First-principles data

Ca/W co-substituted HfO2 (monoclinic, P21/c) with cation fractions of 3.12% and 3.12%, respectively, no applied stress, one SQS realization with cell contents Hf30CaWO64; r2SCAN+rVV10 (remark: not checked against measurements); energy relative to the polar orthorhombic Pca2_1 phase -38.6 meV per formula unit
4H-SiC(0001), with one OH on each top Si atom, band of the bend of OH bonded to Si (9 modes per cell) at the reacting site before the step O-H* + MoO2Cl2 → O-MoO2Cl* + HCl, 1.0 nm² cell; rev-vdW-DF2 (remark: an idealized termination); ω_harm (intensity-weighted mean) 1036 cm-1
CH2OH adsorbed on Ir(211) precovered with 1.8 CH2CHCH2 per nm², 1.09 nm² cell; r2SCAN+rVV10//rev-vdW-DF2 (remark: the same calculation in rev-vdW-DF2 missed its lab check on clean surfaces); formation energy E_f with respect to gaseous CH4, H2O and H2 0.36 eV
reconstructed amorphous Al2O3 with F, one impact of a neutral 15 eV Ar atom, normal incidence, b(F) = 1.32 Å and b(Al) = 1.45 Å, with F 0.7 Å above and Al 0.5 Å below the top, T_s = 0 K; r2SCAN molecular dynamics (remark: one trajectory, not a mean; a learned potential made the glass); maximum depth d_max of Ar below the topmost host atom (negative above it) 0.00 Å; minimum projectile–Al distance along the trajectory 2.29 Å; minimum projectile–F distance along the trajectory 1.90 Å; minimum projectile–O distance along the trajectory 2.00 Å; maximum recoil energy of any Al target atom 0.86 eV; maximum recoil energy of any O target atom 2.20 eV